| formula | case | method | result |
|---|---|---|---|
| Sc-doped wurtzite AlN with Sc on 41.7% of cation sites | (0001) film at 0% biaxial strain, one quasi-random Al28Sc20N48 cell, uniform polarization reversal through the layered hexagonal structure | DFT-LDA | c-axis spontaneous polarization, half the polarization change on switching 95.1 μC/cm2 |
| Y-doped wurtzite Al0.75Sc0.25N with Y on 16.7% of cation sites | (0001) film at +2% biaxial strain, one quasi-random Al28Sc12Y8N48 cell, uniform polarization reversal through the layered hexagonal structure | DFT-LDA | c-axis spontaneous polarization, half the polarization change on switching 80.8 μC/cm2 |
| Ga-doped wurtzite Al0.75Sc0.25N with Ga on 25% of cation sites | stress-free, one quasi-random Al24Sc12Ga12N48 cell, uniform polarization reversal through the layered hexagonal structure | r²SCAN+rVV10 | c-axis spontaneous polarization, half the polarization change on switching 119.8 μC/cm2; average anion displacement during polarization switching, measured against the cations 1.145 Å; effective charge per anion over the polarisation reversal path -3.00 e |
| wurtzite AlN with Sc on 25% of the cation sites | (0001) film at 0% biaxial strain, one quasi-random Al36Sc12N48 cell, uniform polarization reversal through the layered hexagonal structure | r²SCAN+rVV10 | c-axis spontaneous polarization, half the polarization change on switching 116.9 μC/cm2; average anion displacement during polarization switching, measured against the cations 1.090 Å; effective charge per anion over the polarisation reversal path -3.00 e |
| B-doped wurtzite AlN with B on 16.7% of cation sites | (0001) film at -3% biaxial strain, one quasi-random Al40B8N48 cell, uniform polarization reversal through the layered hexagonal structure | DFT-LDA | c-axis spontaneous polarization, half the polarization change on switching 159.8 μC/cm2 |
| wurtzite-structure AlN alloyed with Sc at 16.7% cation-site occupancy, Sc atoms filling entire columns along c | stress-free, Al40Sc8N48 cell, uniform polarization reversal through the layered hexagonal structure | DFT-LDA | c-axis spontaneous polarization, half the polarization change on switching 123.0 μC/cm2 |
| Sc-substituted wurtzite GaN (50% of all cation sites) with substitution limited to every second c-plane cation layer | stress-free, Ga24Sc24N48 cell, uniform polarization reversal through the layered hexagonal structure | DFT-LDA | c-axis spontaneous polarization, half the polarization change on switching 108.4 μC/cm2 |
| wurtzite GaN with Zn on 18.8% of the cation sites and compensating vacancies on 6.25% of the N sites | stress-free, one quasi-random Ga39Zn9N45 cell, uniform polarization reversal through the layered hexagonal structure | DFT-LDA | c-axis spontaneous polarization, half the polarization change on switching 122.0 μC/cm2 |